First-principles data

monoclinic (P21/c) HfO2 with Al on 6.25% of the cation sites and compensating vacancies on 1.56% of the O sites, clamped to the polar phase's (001) plane at -1% biaxial strain, in its own lowest orientation, one quasi-random Hf30Al2O63 cell | r2SCAN+rVV10 | average Bader charge per Al atom: 2.59 e | average Bader charge per Hf atom: 2.71 e | average Bader charge per O atom: -1.37 e
amorphous In-Ga-Zn oxide (In:Ga:Zn = 2:2:1), 98 O atoms, defect-free, quenched sample 8 | r2SCAN with semicore states (remark: such values missed their lab check; a learned potential made the glass) | overall mean magnitude of the ¹⁷O NMR quadrupolar coupling C_Q: 4.05 MHz | average absolute nuclear quadrupole coupling constant (C_Q) of ¹⁷O for the 61 sites with 3-fold metal coordination: 4.94 MHz | average absolute nuclear quadrupole coupling constant (C_Q) of ¹⁷O for the 37 sites with 4-fold metal coordination: 2.58 MHz